DFT (r2SCAN) predicts that an O atom (neighbours Ga at 1.83 Å (which has 4 O), Ga at 1.90 Å (4 O), Zn at 2.00 Å (4 O); 2.4 Å from the defect) at an O vacancy (charge +2; the missing O was bonded to 2 Ga and 1 Zn; nearest metals Ga at 2.3 Å, Zn at 2.4 Å, Ga at 2.6 Å, Ga at 3.5 Å and Ga at 3.6 Å) in amorphous mixed oxide of indium, gallium and zinc in the atomic proportions 1:4:1 (remark: such values missed their lab check; a learned potential made the glass) has a quadrupole coupling C_Q of ¹⁷O of 5.08 MHz and a field-gradient asymmetry η of 0.75.
DFT (r2SCAN) predicts that an O atom (bonded to 2 Ga and 1 Zn; 3.83 Å from the defect) at an O vacancy (charge +2; the missing O was bonded to 4 Zn; nearest metals Zn at 2.2 Å, Zn at 2.6 Å, Zn at 2.8 Å, Ga at 3.1 Å and Zn at 3.3 Å) in amorphous Ga-Zn-O with Ga:Zn = 1:2 (remark: such values missed their lab check; a learned potential made the glass; includes a lasting rearrangement of the glass) has a quadrupole coupling C_Q of ¹⁷O of 4.95 MHz and a field-gradient asymmetry η of 0.36.
DFT (r2SCAN) predicts that an O atom (bonded to 3 In and 1 Zn; 3.86 Å from the defect) at an O vacancy with one H 3.8 Å away (charge -1; as H on metal; the missing O was bonded to 3 In and 1 Zn; the metals nearest to the vacant site are Zn at 1.8 Å, In at 1.8 Å, In at 2.2 Å, Zn at 2.9 Å and In at 3.2 Å) in amorphous In-Zn oxide (In:Zn = 2:1) (remark: such values missed their lab check; a learned potential made the glass; it may ionize in a larger cell; metals trap two of the electrons, and in HSE06 such forms are almost never as stable as charge +1) has a quadrupole coupling C_Q of ¹⁷O of -1.16 MHz and a field-gradient asymmetry η of 0.44.
HSE06 on r²SCAN geometries gives an O atom (bonded to 1 In and 2 Zn; 3.56 Å from the defect) at an O vacancy holding one H (charge +1; as H on metal; the missing O was bonded to 1 In and 3 Zn; nearest metals Zn at 1.7 Å, Zn at 2.0 Å, Zn at 2.3 Å, In at 2.8 Å and In at 3.1 Å) in amorphous In-Zn-O with In:Zn = 1:2 (remark: such values missed their lab check; a learned potential made the glass; includes a lasting rearrangement of the glass) a quadrupole coupling C_Q of ¹⁷O of 3.03 MHz.
DFT (r2SCAN) gives an O atom (bonded to 3 In and 1 Zn at 1.97 to 2.28 Å) in amorphous In-Zn-O with In:Zn = 5:1 (defect-free, quenched sample 5) (remark: such values missed their lab check; a learned potential made the glass) a quadrupole coupling C_Q of ¹⁷O of 2.31 MHz and a field-gradient asymmetry η of 0.31.
DFT (r2SCAN) gives an O atom (bonded to 2 In and 1 Ga; 3.16 Å from the defect) at an O vacancy holding two H (charge +2; as one H on metal and a hydroxyl; the missing O was bonded to 2 In and 1 Ga; nearest metals In at 2.0 Å, In at 2.1 Å, Ga at 2.8 Å, Ga at 3.0 Å and Ga at 3.4 Å) in amorphous mixed oxide of indium, gallium and zinc in the atomic proportions 3:2:1 (remark: such values missed their lab check; a learned potential made the glass) a quadrupole coupling C_Q of ¹⁷O of 3.65 MHz and a field-gradient asymmetry η of 0.52.
HSE06 on r²SCAN geometries gives an O atom (bonded to 3 Ga at 1.85 to 1.98 Å) in amorphous Ga-Zn-O with Ga:Zn = 5:1 (defect-free, quenched sample 4) (remark: such values missed their lab check; a learned potential made the glass) a quadrupole coupling C_Q of ¹⁷O of 6.35 MHz.
LAK on r²SCAN geometries gives an O atom (bonded to 1 In and 2 Ga; 3.64 Å from the defect) at interstitial H (charge -1; as a hydroxyl; nearest metals Ga at 2.4 Å, Ga at 2.5 Å, Ga at 2.5 Å, In at 2.9 Å and Ga at 3.2 Å) in amorphous In-Ga-O with In:Ga = 1:2 (remark: such values missed their lab check; a learned potential made the glass; metals trap two of the electrons, and in HSE06 such forms are almost never as stable as charge +1) a quadrupole coupling C_Q of ¹⁷O of 5.17 MHz.
LAK on r²SCAN geometries predicts that an O atom (bonded to 3 In and 1 Ga; to 2 In and 1 Ga without the defect; 2.89 Å from the defect) at an O vacancy (charge 0; the missing O was bonded to 4 In; nearest metals In at 1.7 Å, In at 1.9 Å, In at 2.3 Å, In at 2.4 Å and Ga at 3.5 Å) in amorphous In-Ga-O with In:Ga = 2:1 (remark: such values missed their lab check; a learned potential made the glass; it may ionize in a larger cell) has a quadrupole coupling C_Q of ¹⁷O of 2.58 MHz.
LAK on r²SCAN geometries predicts that an O atom (bonded to 2 Ga and 1 Zn; 3.47 Å from the defect) at interstitial H (charge +1; as a hydroxyl; nearest metals Ga at 2.4 Å, Zn at 2.4 Å, Ga at 2.6 Å, Ga at 3.1 Å and Ga at 3.3 Å) in amorphous Ga-Zn-O with Ga:Zn = 2:1 (remark: such values missed their lab check; a learned potential made the glass) has a quadrupole coupling C_Q of ¹⁷O of 4.56 MHz.
LAK on r²SCAN geometries predicts that an O atom (bonded to 2 In and 1 Ga; 3.80 Å from the defect) at an O vacancy (charge 0; the missing O was bonded to 2 In and 2 Ga; nearest metals Ga at 1.3 Å, In at 1.9 Å, In at 2.2 Å, Ga at 2.6 Å and Ga at 3.6 Å) in amorphous In-Ga-O with In:Ga = 1:1 (remark: such values missed their lab check; a learned potential made the glass) has a quadrupole coupling C_Q of ¹⁷O of 3.13 MHz.
DFT (r2SCAN) predicts that an O atom (bonded to 3 Ga and 1 Zn at 1.85 to 2.36 Å) in amorphous mixed oxide of indium, gallium and zinc in the atomic proportions 1:2:1 (defect-free, quenched sample 7) (remark: such values missed their lab check; a learned potential made the glass) has a quadrupole coupling C_Q of ¹⁷O of 2.79 MHz and a field-gradient asymmetry η of 0.26.
LAK on r²SCAN geometries predicts that an O atom (bonded to 1 In, 1 Ga and 1 Zn; 3.55 Å from the defect) at interstitial H (charge -1; as H on metal; nearest metals Zn at 1.7 Å, Zn at 2.0 Å, In at 2.4 Å, In at 2.8 Å and Ga at 3.6 Å) in amorphous mixed oxide of indium, gallium and zinc in the atomic proportions 2:3:1 (remark: such values missed their lab check; a learned potential made the glass; usually not the lowest form at this charge; includes a lasting rearrangement of the glass) has a quadrupole coupling C_Q of ¹⁷O of 4.29 MHz.
DFT (r2SCAN) predicts that an O atom (bonded to 3 Ga; to 1 In and 3 Ga without the defect; 3.42 Å from the defect) at an O vacancy with two H 4.2 and 7.2 Å away (charge +2; as one H on metal and a hydroxyl; the missing O was bonded to 3 Ga; the metals nearest to the vacant site are Ga at 1.9 Å, Ga at 2.2 Å, Ga at 2.3 Å, Ga at 3.0 Å and Ga at 3.0 Å) in amorphous In-Ga oxide (In:Ga = 1:5) (remark: such values missed their lab check; a learned potential made the glass) has a quadrupole coupling C_Q of ¹⁷O of 4.87 MHz and a field-gradient asymmetry η of 0.09.
LAK on r²SCAN geometries predicts that an O atom (neighbours Ga at 1.82 Å (which has 4 O), Ga at 1.86 Å (4 O), Ga at 1.95 Å (6 O); 3.97 Å from the defect) at interstitial H (charge -1; as H on metal; nearest metals Ga at 1.5 Å, Ga at 2.5 Å, Ga at 2.8 Å, Ga at 3.2 Å and Ga at 3.4 Å) in Ga₂O₃ (amorphous) (remark: such values missed their lab check; a learned potential made the glass; usually not the lowest form at this charge) has a quadrupole coupling C_Q of ¹⁷O of 5.30 MHz and a field-gradient asymmetry η of 0.38.
HSE06 on r²SCAN geometries gives an O atom (bonded to 2 In and 2 Zn; to 2 In and 1 Zn without the defect; 3.36 Å from the defect) at interstitial H (charge -1; as a hydroxyl; nearest metals In at 2.7 Å, Zn at 2.7 Å, Zn at 2.7 Å, Ga at 2.9 Å and Zn at 3.0 Å) in amorphous mixed oxide of indium, gallium and zinc in the atomic proportions 2:1:2 (remark: such values missed their lab check; a learned potential made the glass; metals trap two of the electrons, and in HSE06 such forms are almost never as stable as charge +1; includes a lasting rearrangement of the glass) a quadrupole coupling C_Q of ¹⁷O of 3.10 MHz.
HSE06 on r²SCAN geometries predicts that an O atom (bonded to 4 Zn at 1.91 to 2.03 Å) in amorphous In-Zn oxide (In:Zn = 1:5) (defect-free, quenched sample 4) (remark: such values missed their lab check; a learned potential made the glass) has a quadrupole coupling C_Q of ¹⁷O of 2.76 MHz.